DFT results

DFT (PBEsol) run on Ge7Si (#31) finished: theoretical E_LUMO − E_HOMO = 0.000 eV
HSE06@PBE run on stishovite (SiO2) (P42/mnm), P substituting for O, 1 in 16 finished: theoretical E_LUMO − E_HOMO = 2.161 eV, net magnetic moment of the simulation cell (spin only) = 1 μB, largest atomic spin magnetic moment = 0.344 μB
rev-vdW-DF2 run on WMo3Te8 (Pmm2), neutral Te vacancy (site 2 of 4), 24-atom cell finished: theoretical E_LUMO − E_HOMO = 0.140 eV
DFT-LDA run on SiGe (#6), neutral vacancy on the Si sublattice (site 3 of 4), 32 atoms per supercell finished: theoretical E_LUMO − E_HOMO = 0.000 eV
PBE0 run on MoSeTe (#51), In-for-Mo substitution (next to 2 Se and 4 Te), 1/8 substitution finished: theoretical E_LUMO − E_HOMO = 0.000 eV, net magnetic moment of the simulation cell (spin only) = 1 μB, largest atomic spin magnetic moment = 0.294 μB
DFT (PBE) run on Li3SrGaTe4 (#215), neutral vacancy on the Te sublattice, 36 atoms per supercell finished: theoretical E_LUMO − E_HOMO = 0.734 eV
HSE06 hybrid DFT run on tetragonal scheelite bismuth vanadate (#88), Hf-for-Bi substitution, 1/4 substitution finished: theoretical E_LUMO − E_HOMO = 1.841 eV, net magnetic moment of the simulation cell (spin only) = 1 μB, largest atomic spin magnetic moment = 0.727 μB
HSE06 hybrid DFT run on Bi5SbTe6 (P3m1), neutral Te vacancy (site 3 of 6), 36-atom cell finished: theoretical E_LUMO − E_HOMO = 0.037 eV
r2SCAN meta-GGA run on In3GaAs4 (R3m), Si substituting for Ga, 1 in 4 finished: theoretical E_LUMO − E_HOMO = 0.000 eV
mBJ run on tin carbide (SnC) (#186), neutral antisite Sn on the C sublattice (site 1 of 3), 36 atoms per supercell finished: theoretical E_LUMO − E_HOMO = 0.672 eV
HSEsol run on HfSeS (#156), Al-for-Hf substitution (site 1 of 2), 1/8 substitution finished: theoretical E_LUMO − E_HOMO = 0.000 eV
DFT-LDA run on NaCdSb (#62), In-for-Cd substitution, 1/8 substitution finished: theoretical E_LUMO − E_HOMO = 0.000 eV
DFT-LDA run on B3Al2P5 (#8), Ti-for-Al substitution (site 1 of 2), 1/6 substitution finished: theoretical E_LUMO − E_HOMO = 0.000 eV
DFT (PBE) run on In5P2As2Sb (Cm), neutral P-on-As antisite (site 2 of 2), 30-atom cell finished: theoretical E_LUMO − E_HOMO = 0.000 eV
PBE+D3(BJ) run on HfTiS3Se (#156), neutral vacancy on the Se sublattice, 24 atoms per supercell (remark: doubtful: the moment doesn't fit the electron count, so bands are partly filled on this k-mesh) finished: theoretical E_LUMO − E_HOMO = 0.000 eV
DFT (PBE) run on HfZrS3Se (#156), Br-for-S substitution (site 1 of 3), 1/12 substitution finished: theoretical E_LUMO − E_HOMO = 0.000 eV